Computed values

Al2Si2O7 (space group C2/c) | DFT (PBEsol) | theoretical lowest direct band-gap energy E_dir: 5.102 eV
PtS2 (space group P-3m1), freestanding sheet, 1L | HSE06 hybrid DFT | theoretical lowest direct band-gap energy E_dir: 2.866 eV